Computed values

## ZrTa(PO4)3 (R3c)
r²SCAN results
in-plane (ab) electron effective mass: 4.0 m_0
electron effective mass along c: 3.3 m_0

## Zn5Ag5Ba2 (No. 38)
r²SCAN results
colour parameter L*: 85
a*: 1
color parameter b*: 6
C* value in CIELAB color space: 6